According to rev-vdW-DF2, adsorbed cyclo-CCHCH₂CHCCHCH₂CH on the (111) surface of platinum has a shortest bond from adsorbate C to surface Pt of 2.03 Å and a longest C-C bond length within the adsorbate of 1.53 Å.